Relaxed structures from a DFT study of interstitial H near the interface of amorphous Al2O3 on β-Ga2O3(-201)

They can include metastable forms and reference structures, such as a clean host or a free molecule. Learned potentials proposed many of the starting structures, and made any amorphous part.

A periodic cell (Al48Ga60HO162, charge -1), relaxed in r2SCAN:
271
Lattice="10.5862 0 0 0.3246 10.5813 0 0 0 25.3893" pbc="T T T"
Al 0.445 9.923 0.019
Ga 5.943 8.671 0.13
Ga 3.667 6.635 0.237
Ga 9.861 2.237 0.329
Ga 7.803 0.143 0.408
Ga 1.691 4.197 0.485
O 3.383 4.831 0.788
O 5.436 6.93 0.76
O 0.973 2.617 1.046
O 7.623 9.045 0.965
O 9.574 0.456 1.132
O 0.404 5.483 1.055
O 8.388 6.115 1.136
O 4.759 9.95 1.072
O 6.649 1.439 1.226
O 3.877 1.897 1.226
O 6.191 4.016 1.151
O 8.771 3.381 1.338
O 2.589 7.696 1.25
O 10.483 8.489 1.273
O 1.834 10.418 1.285
Ga 6.447 5.874 2.016
Ga 4.34 3.752 2.089
Ga 2.069 1.583 2.231
Ga 1.035 7.183 2.247
Ga 8.687 8.015 2.178
Ga 3.201 9.263 2.167
Ga 5.052 0.786 2.428
Ga 7.264 2.892 2.486
Ga 9.37 4.943 2.48
Ga 10.835 10.104 2.619
O 2.74 3.212 3.116
O 4.932 5.303 3.11
O 7.113 7.357 3.119
O 9.895 6.713 3.239
O 3.308 0.369 3.285
O 5.501 2.512 3.323
O 7.665 4.625 3.346
O 2.077 6.021 3.404
O 4.287 8.174 3.391
O 1.488 8.825 3.389
O 9.248 9.444 3.42
O 0.618 1.066 3.465
O 10.522 3.907 3.531
O 6.462 10.236 3.471
O 8.333 1.75 3.566
Ga 3.786 6.485 3.972
Ga 5.984 8.521 4.021
Ga 1.656 4.354 4.074
Ga 7.789 0.092 4.16
Ga 10.009 2.253 4.16
Ga 9.761 6.88 5.13
Ga 3.2 0.516 5.159
Ga 5.385 2.644 5.197
Ga 7.567 4.765 5.209
Ga 1.388 8.951 5.243
O 4.909 0.947 5.707
O 7.088 3.072 5.743
O 9.279 5.198 5.717
O 0.862 7.272 5.735
O 3.077 9.423 5.746
O 4.227 3.843 5.931
O 1.494 4.486 5.936
O 6.415 5.966 5.935
O 3.67 6.606 5.874
O 8.615 8.059 5.941
O 5.868 8.711 5.901
O 7.695 0.26 5.996
O 2.066 1.716 5.956
O 9.876 2.387 6.001
O 10.8 10.168 5.971
Ga 4.863 5.381 6.941
Ga 0.515 1.131 6.985
Ga 8.116 2.026 7.022
Ga 2.688 3.251 6.971
Ga 10.3 4.144 6.994
Ga 1.909 6.234 6.965
Ga 7.064 7.488 6.956
Ga 4.108 8.351 6.952
Ga 9.246 9.586 6.984
Ga 6.265 10.48 6.981
O 9.333 0.773 8.01
O 6.56 1.44 8.019
O 0.932 2.896 8
O 8.746 3.568 8.028
O 3.12 5.017 7.991
O 0.364 5.656 8.02
O 5.296 7.123 7.981
O 2.542 7.775 7.976
O 7.477 9.228 7.995
O 4.728 9.888 7.995
O 1.547 0.071 8.235
O 3.729 2.196 8.219
O 5.901 4.327 8.22
O 8.093 6.431 8.228
O 10.278 8.531 8.238
Ga 3.251 0.508 8.768
Ga 5.416 2.648 8.792
Ga 7.589 4.763 8.809
Ga 9.792 6.849 8.801
Ga 1.397 8.96 8.783
Ga 5.196 7.255 9.841
Ga 9.225 0.909 9.859
Ga 0.812 3.045 9.852
Ga 3.003 5.154 9.853
Ga 7.378 9.361 9.851
O 2.506 3.478 10.441
O 0.325 1.367 10.453
O 4.689 5.596 10.467
O 6.878 7.694 10.463
O 9.058 9.817 10.458
O 3.142 0.646 10.645
O 4.033 8.44 10.641
O 6.221 10.567 10.634
O 8.074 2.108 10.659
O 5.317 2.778 10.67
O 10.244 4.236 10.658
O 7.492 4.898 10.692
O 1.855 6.336 10.69
O 9.687 6.993 10.683
O 1.28 9.098 10.659
Ga 1.384 0.281 11.641
Ga 6.511 1.529 11.636
Ga 4.668 9.984 11.618
Ga 3.557 2.414 11.665
Ga 8.693 3.658 11.658
Ga 5.725 4.533 11.711
Ga 0.286 5.763 11.685
Ga 7.919 6.631 11.718
Ga 2.484 7.874 11.665
Ga 10.115 8.736 11.675
O 4.766 1.175 12.721
O 2.024 1.801 12.692
O 4.163 3.95 12.702
O 6.36 6.062 12.749
O 8.564 8.168 12.706
O 2.912 9.621 12.698
O 10.747 10.277 12.681
O 6.959 3.299 12.752
O 9.145 5.417 12.799
O 0.715 7.537 12.802
O 7.535 0.469 12.884
O 9.727 2.603 12.885
O 1.311 4.694 12.898
O 5.688 8.935 12.879
O 3.48 6.862 12.981
Ga 9.249 0.906 13.34
Ga 0.849 3.005 13.397
Ga 7.391 9.355 13.399
Ga 2.996 5.157 13.451
Ga 5.186 7.274 13.464
Al 4.712 1.229 14.496
Al 6.918 3.386 14.529
Al 2.837 9.75 14.454
Al 9.17 5.5 14.602
Al 0.6 7.647 14.594
O 6.329 1.767 15.029
O 4.492 10.192 15.007
O 8.565 3.882 15.118
O 0.215 5.985 15.145
O 1.342 0.257 15.208
O 9.133 0.998 15.208
O 5.7 4.53 15.219
O 2.204 8.246 15.169
O 3.581 2.334 15.345
O 0.771 2.913 15.255
O 2.915 5.072 15.278
O 8.049 6.683 15.344
O 5.368 7.382 15.333
O 7.295 9.501 15.264
O 10.032 8.76 15.417
Al 6.46 6.067 15.909
Al 1.949 1.753 15.986
Al 7.381 0.669 16.066
Al 4.1 3.922 16.084
Al 9.669 2.742 16.218
Al 5.619 9.05 16.171
Al 10.547 10.354 16.181
Al 1.382 5.152 16.436
Al 8.498 8.296 16.42
Al 2.396 8.287 16.957
O 7.985 2.235 17.107
O 5.759 0.118 17.165
O 0.104 1.352 17.216
O 10.49 4.181 17.2
O 8.758 10.191 17.233
O 3.996 9.053 17.275
O 2.644 4.136 17.419
O 6.931 5.266 17.409
O 1.554 6.77 17.364
O 6.794 8.094 17.363
O 2.685 1.055 17.529
O 1.096 9.431 17.465
O 5.101 3.535 17.664
O 9.342 7.197 17.709
Al 4.157 0.14 17.921
Al 6.975 3.422 18.096
Al 1.204 0.392 18.248
Al 8.216 5.968 18.362
Al 7.645 0.541 18.716
H 9.683 1.281 18.746
Al 3.802 4.113 18.711
Al 0.352 7.436 18.68
Al 10.229 4.148 18.929
O 8.472 4.279 18.993
Al 6.649 8.288 19.125
O 6.575 1.937 19.182
O 9.182 1.062 19.558
O 4.15 5.565 19.647
O 10.721 5.778 19.57
O 2.102 7.939 19.626
O 4.361 0.443 19.676
O 7.51 6.833 19.738
O 4.94 8.349 19.707
O 7.616 9.656 19.721
O 1.124 0.208 19.927
O 0.487 2.933 19.881
O 10.275 8.606 19.914
O 3.481 2.947 20.004
Al 3.608 7.187 20.098
Al 5.185 2.089 20.3
Al 1.952 3.109 20.85
Al 1.22 9.124 20.833
Al 4.405 9.714 20.803
Al 10.554 1.343 20.911
O 5.8 3.732 20.975
Al 9.004 9.427 20.971
Al 4.996 5.299 21.341
Al 0.323 5.833 21.322
Al 7.962 6.444 21.413
O 1.667 4.686 21.693
O 9.236 5.219 21.823
O 4.072 6.876 21.78
O 2.893 9.458 21.757
O 10.508 10.286 21.796
O 5.374 1.483 21.98
O 1.553 1.837 21.954
O 0.87 7.359 21.996
O 8.622 7.97 21.99
O 6.377 6.23 22.069
O 5.557 9.312 22.06
O 9.456 2.204 22.177
O 8.119 10.564 22.231
Al 6.147 0.075 22.738
Al 5.598 3.143 22.783
O 4.269 4.408 22.762
Al 5.461 7.644 22.832
Al 8.877 3.721 22.889
Al 9.214 0.65 23.199
Al 2.639 4.76 23.21
O 7.188 3.708 23.487
Al 3.09 9.419 23.563
Al 1.73 1.717 23.693
Al 0.969 7.369 23.741
Al 8.603 8.217 23.768
O 6.885 7.933 23.991
O 3.055 0.538 24.087
O 2.054 3.397 24.155
O 2.194 6.154 24.195
O 9.865 6.99 24.245
O 4.257 8.18 24.159
O 1.501 8.965 24.224
O 0.213 1.006 24.301
O 9.406 9.701 24.334
O 5.274 2.415 24.408
O 9.767 4.111 24.37
O 6.204 10.493 24.479
O 8.244 1.639 24.614
Al 4.495 0.961 25.154
Al 6.822 2.877 25.17
Al 9.588 5.596 25.303

A periodic cell (Al48Ga60HO162, charge +1), relaxed in HSE06:
271
Lattice="10.5862 0 0 0.3246 10.5813 0 0 0 25.3893" pbc="T T T"
Al 0.448 9.94 0.017
Ga 5.95 8.688 0.12
Ga 3.659 6.663 0.225
Ga 9.861 2.255 0.342
Ga 7.812 0.153 0.413
Ga 1.68 4.228 0.457
O 3.367 4.857 0.804
O 5.43 6.948 0.765
O 7.61 9.07 0.993
O 9.581 0.468 1.145
O 0.978 2.651 1.054
O 0.395 5.508 1.069
O 4.757 9.962 1.094
O 6.647 1.447 1.244
O 3.877 1.912 1.237
O 6.194 4.024 1.16
O 8.386 6.132 1.161
O 2.595 7.703 1.281
O 10.479 8.498 1.299
O 1.834 10.431 1.305
O 8.794 3.392 1.388
Ga 6.439 5.894 2.01
Ga 4.332 3.769 2.081
Ga 2.065 1.603 2.23
Ga 8.682 8.033 2.179
Ga 3.203 9.282 2.162
Ga 1.03 7.198 2.252
Ga 5.055 0.802 2.42
Ga 7.261 2.908 2.481
Ga 9.366 4.953 2.482
Ga 10.835 10.114 2.616
O 2.743 3.225 3.133
O 4.925 5.321 3.107
O 7.105 7.373 3.126
O 3.306 0.389 3.294
O 5.499 2.527 3.33
O 9.889 6.723 3.256
O 7.662 4.638 3.359
O 2.07 6.035 3.421
O 4.283 8.19 3.407
O 1.476 8.839 3.403
O 9.243 9.463 3.426
O 0.609 1.084 3.465
O 6.454 10.257 3.49
O 8.322 1.768 3.585
O 10.517 3.927 3.553
Ga 3.778 6.502 3.956
Ga 5.98 8.541 4.008
Ga 10.001 2.268 4.149
Ga 1.65 4.365 4.064
Ga 7.786 0.109 4.152
Ga 9.768 6.877 5.135
Ga 3.204 0.515 5.158
Ga 5.389 2.643 5.196
Ga 7.571 4.763 5.213
Ga 1.391 8.951 5.248
O 4.908 0.951 5.703
O 7.087 3.075 5.742
O 9.279 5.2 5.716
O 0.864 7.274 5.731
O 3.079 9.424 5.738
O 4.239 3.834 5.945
O 1.506 4.482 5.927
O 3.68 6.6 5.86
O 5.876 8.704 5.889
O 7.697 0.254 5.991
O 2.075 1.708 5.966
O 9.882 2.386 5.994
O 6.425 5.955 5.951
O 8.625 8.05 5.95
O 10.807 10.161 5.985
Ga 4.864 5.38 6.94
Ga 4.111 8.349 6.938
Ga 0.515 1.132 6.983
Ga 8.117 2.026 7.014
Ga 2.691 3.25 6.969
Ga 10.3 4.141 6.986
Ga 1.911 6.231 6.954
Ga 7.066 7.488 6.954
Ga 9.245 9.585 6.983
Ga 6.267 10.481 6.971
O 2.535 7.782 7.944
O 9.327 0.777 8.002
O 6.553 1.447 7.993
O 0.93 2.901 7.991
O 8.738 3.576 8.002
O 3.117 5.024 7.982
O 0.357 5.663 7.991
O 5.29 7.127 7.972
O 7.472 9.229 7.987
O 4.723 9.895 7.964
O 1.555 0.063 8.217
O 3.735 2.19 8.206
O 5.905 4.32 8.21
O 8.098 6.425 8.216
O 10.284 8.523 8.222
Ga 3.252 0.506 8.755
Ga 5.415 2.647 8.782
Ga 7.588 4.763 8.798
Ga 9.791 6.848 8.789
Ga 1.396 8.96 8.769
Ga 5.2 7.244 9.839
Ga 7.378 9.351 9.849
Ga 9.225 0.9 9.857
Ga 0.816 3.034 9.85
Ga 3.008 5.144 9.852
O 0.332 1.351 10.408
O 2.515 3.464 10.4
O 4.698 5.58 10.428
O 6.886 7.678 10.424
O 9.064 9.801 10.416
O 3.149 0.628 10.619
O 8.072 2.097 10.641
O 5.322 2.763 10.648
O 10.247 4.226 10.636
O 4.037 8.427 10.622
O 1.288 9.082 10.632
O 6.221 10.556 10.617
O 7.5 4.884 10.669
O 1.859 6.327 10.668
O 9.695 6.979 10.659
Ga 1.384 0.272 11.623
Ga 6.508 1.519 11.632
Ga 8.693 3.649 11.649
Ga 4.668 9.974 11.611
Ga 3.558 2.406 11.652
Ga 5.725 4.524 11.702
Ga 0.287 5.755 11.676
Ga 7.918 6.622 11.707
Ga 2.486 7.864 11.656
Ga 10.114 8.727 11.659
O 2.01 1.806 12.632
O 10.733 10.282 12.622
O 4.758 1.17 12.705
O 6.955 3.295 12.733
O 4.152 3.953 12.657
O 6.349 6.063 12.7
O 8.551 8.171 12.657
O 2.912 9.61 12.67
O 7.539 0.45 12.848
O 9.733 2.584 12.843
O 9.144 5.408 12.777
O 0.713 7.532 12.779
O 5.696 8.915 12.846
O 1.321 4.678 12.859
O 3.488 6.843 12.953
Ga 9.244 0.899 13.325
Ga 0.847 2.998 13.38
Ga 2.993 5.146 13.446
Ga 7.387 9.347 13.394
Ga 5.187 7.265 13.457
Al 2.842 9.73 14.435
Al 4.7 1.219 14.495
Al 6.914 3.377 14.522
Al 9.174 5.479 14.595
Al 0.6 7.634 14.585
O 6.326 1.755 15.001
O 4.495 10.171 14.973
O 1.339 0.236 15.15
O 8.567 3.86 15.099
O 0.221 5.971 15.119
O 9.118 0.972 15.175
O 0.766 2.901 15.214
O 5.7 4.522 15.21
O 2.202 8.234 15.151
O 7.298 9.492 15.246
O 3.563 2.312 15.347
O 2.909 5.046 15.258
O 8.055 6.665 15.322
O 5.382 7.371 15.306
O 10.029 8.746 15.394
Al 6.47 6.061 15.909
Al 7.38 0.654 16.039
Al 1.904 1.717 15.985
Al 4.088 3.903 16.09
Al 10.554 10.345 16.149
Al 9.683 2.721 16.213
Al 5.616 9.041 16.163
Al 1.393 5.16 16.438
Al 8.503 8.276 16.411
Al 2.38 8.303 16.946
O 5.748 0.105 17.143
O 0.138 1.361 17.119
O 7.984 2.199 17.1
O 10.512 4.166 17.185
O 8.77 10.181 17.216
O 6.789 8.071 17.337
O 3.992 9.045 17.252
O 2.675 4.176 17.419
O 6.951 5.245 17.393
O 1.538 6.786 17.351
O 1.083 9.448 17.447
O 2.657 1.032 17.528
O 5.11 3.526 17.666
O 9.336 7.189 17.704
Al 4.14 0.131 17.908
Al 6.98 3.408 18.074
Al 1.14 0.424 18.242
Al 8.225 5.948 18.36
Al 7.666 0.519 18.655
Al 3.824 4.127 18.716
Al 0.342 7.438 18.678
Al 10.237 4.124 18.912
O 8.481 4.251 18.974
Al 6.641 8.27 19.102
O 6.605 1.932 19.189
O 10.7 5.769 19.561
O 2.091 7.928 19.632
O 4.358 0.447 19.664
O 4.162 5.573 19.661
O 7.5 6.815 19.724
O 4.934 8.348 19.704
O 7.592 9.642 19.681
O 1.07 0.203 19.917
O 8.99 0.997 19.877
O 0.476 2.911 19.885
O 10.27 8.629 19.905
O 3.482 2.957 20
Al 3.604 7.189 20.106
Al 5.186 2.085 20.289
H 8.438 1.603 20.399
Al 1.951 3.117 20.836
Al 1.209 9.111 20.834
Al 4.407 9.716 20.791
Al 10.605 1.319 20.941
Al 9 9.505 20.933
O 5.8 3.729 20.982
Al 5.006 5.306 21.342
Al 0.311 5.834 21.31
Al 7.963 6.474 21.402
O 1.658 4.69 21.684
O 2.89 9.461 21.747
O 9.227 5.237 21.838
O 4.074 6.88 21.79
O 10.536 10.278 21.851
O 5.382 1.487 21.976
O 1.566 1.847 21.955
O 0.865 7.352 21.996
O 8.618 8.01 21.958
O 6.383 6.245 22.071
O 5.534 9.326 22.075
O 9.453 2.219 22.198
O 8.115 10.573 22.267
Al 6.136 0.08 22.749
Al 5.591 3.147 22.774
O 4.269 4.417 22.765
Al 5.462 7.653 22.825
Al 8.873 3.746 22.911
Al 9.226 0.654 23.212
Al 2.637 4.777 23.189
O 7.18 3.705 23.497
Al 3.09 9.423 23.547
Al 1.73 1.732 23.693
Al 0.963 7.381 23.733
Al 8.604 8.256 23.723
O 6.89 7.961 23.987
O 3.044 0.542 24.095
O 2.042 3.42 24.148
O 2.187 6.159 24.207
O 9.856 7.023 24.247
O 4.25 8.177 24.172
O 1.507 8.968 24.238
O 0.216 1.029 24.322
O 5.261 2.42 24.409
O 9.746 4.139 24.403
O 9.4 9.721 24.363
O 6.19 10.502 24.495
O 8.248 1.661 24.649
Al 4.482 0.972 25.151
Al 6.807 2.877 25.159
Al 9.581 5.638 25.309

A periodic cell (Al48Ga60HO162, net moment 1 μB), relaxed in HSE06:
271
Lattice="10.5862 0 0 0.3246 10.5813 0 0 0 25.3893" pbc="T T T"
Al 0.468 9.93 0.029
Ga 5.972 8.683 0.114
Ga 3.675 6.66 0.218
Ga 7.838 0.143 0.426
Ga 9.878 2.252 0.353
Ga 1.689 4.235 0.442
O 3.376 4.856 0.818
O 5.448 6.943 0.773
O 7.609 9.075 1.024
O 0.989 2.667 1.077
O 0.4 5.513 1.071
O 4.767 9.953 1.105
O 9.598 0.466 1.176
O 3.887 1.908 1.239
O 6.209 4.013 1.158
O 8.394 6.131 1.167
O 6.654 1.432 1.261
O 2.615 7.691 1.294
O 10.492 8.492 1.318
O 1.85 10.425 1.32
O 8.819 3.384 1.417
Ga 6.454 5.889 2.012
Ga 4.341 3.763 2.081
Ga 2.077 1.602 2.231
Ga 8.692 8.027 2.184
Ga 3.218 9.277 2.164
Ga 1.042 7.191 2.252
Ga 5.069 0.795 2.417
Ga 7.271 2.901 2.479
Ga 9.38 4.948 2.48
Ga 10.846 10.11 2.628
O 4.937 5.316 3.114
O 7.117 7.367 3.142
O 2.761 3.216 3.153
O 3.317 0.389 3.299
O 5.507 2.527 3.334
O 9.896 6.717 3.263
O 7.668 4.638 3.361
O 2.077 6.031 3.43
O 4.291 8.187 3.418
O 1.486 8.834 3.414
O 9.254 9.456 3.445
O 0.623 1.082 3.479
O 6.458 10.257 3.507
O 8.327 1.767 3.6
O 10.525 3.929 3.57
Ga 3.787 6.497 3.956
Ga 5.989 8.538 4.012
Ga 10.009 2.267 4.149
Ga 1.661 4.359 4.069
Ga 7.794 0.105 4.156
Ga 9.763 6.882 5.136
Ga 3.201 0.521 5.158
Ga 5.386 2.648 5.194
Ga 7.567 4.768 5.21
Ga 1.388 8.955 5.254
O 4.903 0.959 5.711
O 7.081 3.082 5.747
O 9.273 5.207 5.723
O 0.859 7.278 5.738
O 3.076 9.432 5.746
O 1.506 4.486 5.933
O 3.678 6.603 5.863
O 5.873 8.707 5.895
O 7.694 0.258 5.996
O 2.073 1.712 5.972
O 9.88 2.39 5.997
O 4.236 3.838 5.95
O 6.421 5.959 5.956
O 8.62 8.054 5.956
O 10.803 10.165 5.991
Ga 4.86 5.384 6.946
Ga 4.107 8.353 6.94
Ga 0.51 1.138 6.988
Ga 8.112 2.031 7.015
Ga 2.687 3.254 6.976
Ga 10.296 4.146 6.987
Ga 1.908 6.234 6.956
Ga 7.061 7.492 6.96
Ga 9.239 9.592 6.989
Ga 6.262 10.486 6.974
O 2.53 7.788 7.946
O 9.32 0.785 8.005
O 6.547 1.453 7.996
O 0.923 2.908 7.994
O 8.732 3.581 8.004
O 3.111 5.03 7.988
O 0.351 5.668 7.994
O 5.282 7.131 7.976
O 7.463 9.235 7.991
O 4.718 9.899 7.968
O 1.55 0.067 8.217
O 3.731 2.193 8.21
O 5.9 4.323 8.214
O 8.092 6.428 8.217
O 10.279 8.527 8.219
Ga 3.246 0.51 8.76
Ga 5.41 2.651 8.791
Ga 7.582 4.767 8.804
Ga 9.785 6.854 8.79
Ga 1.389 8.965 8.772
Ga 5.182 7.256 9.844
Ga 9.205 0.915 9.862
Ga 0.798 3.048 9.854
Ga 2.992 5.156 9.859
Ga 7.357 9.368 9.855
O 0.316 1.361 10.399
O 2.499 3.474 10.398
O 4.683 5.59 10.43
O 6.871 7.69 10.417
O 9.048 9.812 10.408
O 3.13 0.638 10.619
O 8.048 2.114 10.633
O 10.227 4.241 10.632
O 4.019 8.44 10.623
O 1.268 9.092 10.63
O 6.198 10.575 10.612
O 5.304 2.775 10.653
O 7.482 4.896 10.67
O 1.841 6.342 10.668
O 9.68 6.996 10.655
Ga 1.361 0.286 11.624
Ga 6.489 1.534 11.645
Ga 4.65 9.991 11.621
Ga 3.539 2.418 11.659
Ga 8.673 3.662 11.654
Ga 5.707 4.535 11.712
Ga 0.266 5.771 11.679
Ga 7.898 6.64 11.706
Ga 2.463 7.879 11.662
Ga 10.092 8.743 11.662
O 1.987 1.822 12.624
O 10.708 10.299 12.616
O 4.73 1.178 12.706
O 6.936 3.305 12.735
O 4.127 3.97 12.654
O 6.327 6.08 12.696
O 8.529 8.188 12.655
O 2.88 9.617 12.663
O 7.528 0.454 12.834
O 9.72 2.587 12.826
O 9.128 5.434 12.76
O 0.688 7.551 12.784
O 5.691 8.925 12.834
O 1.302 4.69 12.853
O 3.468 6.855 12.953
Ga 9.223 0.911 13.346
Ga 0.826 3.011 13.385
Ga 7.373 9.364 13.418
Ga 2.97 5.16 13.457
Ga 5.166 7.285 13.458
Al 2.797 9.737 14.432
Al 4.663 1.214 14.509
Al 6.9 3.377 14.539
Al 9.148 5.517 14.58
Al 0.562 7.659 14.599
O 4.451 10.156 14.934
O 6.291 1.754 14.973
O 8.562 3.899 15.039
O 1.303 0.255 15.132
O 0.193 5.993 15.111
O 9.094 0.991 15.182
O 0.743 2.925 15.211
O 5.674 4.526 15.204
O 2.162 8.248 15.159
O 2.883 5.051 15.264
O 8.021 6.691 15.308
O 5.351 7.383 15.304
O 7.277 9.499 15.26
O 3.528 2.314 15.355
O 9.986 8.773 15.405
Al 6.441 6.07 15.893
Al 1.856 1.721 16.003
Al 7.299 0.699 16.117
Al 4.062 3.902 16.101
Al 9.643 2.763 16.192
Al 5.57 9.063 16.163
Al 10.515 10.374 16.159
Al 1.362 5.166 16.449
Al 8.455 8.306 16.421
O 5.636 0.138 17.048
O 7.923 2.337 16.966
Al 2.336 8.321 16.964
O 0.134 1.381 17.099
O 10.479 4.188 17.18
O 1.501 6.794 17.346
O 6.756 8.105 17.344
O 3.949 9.051 17.253
O 8.707 10.257 17.256
O 2.657 4.186 17.429
O 6.915 5.279 17.381
O 1.044 9.475 17.443
O 2.613 1.04 17.542
O 5.092 3.532 17.669
O 9.305 7.211 17.703
Al 4.094 0.141 17.908
Al 6.964 3.43 18.065
Al 1.091 0.432 18.277
Al 8.191 5.974 18.351
H 9.319 2.214 18.636
Al 3.808 4.119 18.729
Al 0.322 7.401 18.697
Al 7.779 0.506 18.851
Al 10.18 4.071 18.913
O 8.426 4.302 18.983
O 6.637 1.914 19.142
Al 6.618 8.271 19.116
O 10.689 5.73 19.554
O 2.103 7.901 19.628
O 4.375 0.44 19.659
O 4.167 5.559 19.674
O 7.472 6.816 19.725
O 4.915 8.339 19.712
O 7.539 9.619 19.734
O 1.155 0.177 19.948
O 9.129 0.666 19.932
O 0.474 2.89 19.897
O 10.303 8.576 19.925
O 3.492 2.936 20.002
Al 3.605 7.174 20.126
Al 5.228 2.065 20.27
Al 1.953 3.067 20.838
Al 1.233 9.1 20.839
Al 4.414 9.713 20.793
Al 10.539 1.269 20.923
Al 9.061 9.576 20.89
O 5.813 3.711 20.972
Al 5.028 5.29 21.344
Al 0.324 5.801 21.3
Al 7.987 6.479 21.392
O 1.673 4.656 21.679
O 9.237 5.221 21.84
O 4.094 6.856 21.806
O 2.915 9.423 21.761
O 8.652 8.011 21.929
O 10.609 10.226 21.927
O 5.42 1.465 21.965
O 1.58 1.815 21.965
O 0.902 7.301 22.001
O 6.408 6.231 22.077
O 5.539 9.315 22.084
O 9.498 2.195 22.252
O 8.15 10.517 22.343
Al 6.162 0.057 22.751
Al 5.611 3.123 22.76
O 4.29 4.397 22.767
Al 5.485 7.64 22.823
Al 8.891 3.723 22.908
Al 9.268 0.632 23.225
Al 2.653 4.756 23.176
O 7.192 3.683 23.495
Al 3.105 9.403 23.552
Al 1.738 1.714 23.688
Al 0.978 7.362 23.73
Al 8.627 8.29 23.674
O 6.918 7.964 23.985
O 3.053 0.523 24.105
O 2.058 3.405 24.153
O 2.199 6.13 24.218
O 9.866 7.036 24.245
O 4.269 8.155 24.185
O 1.53 8.941 24.262
O 0.24 1.018 24.365
O 5.271 2.404 24.404
O 9.745 4.142 24.417
O 9.424 9.717 24.41
O 6.191 10.489 24.502
O 8.263 1.662 24.686
Al 4.489 0.961 25.148
Al 6.817 2.864 25.148
Al 9.585 5.654 25.302
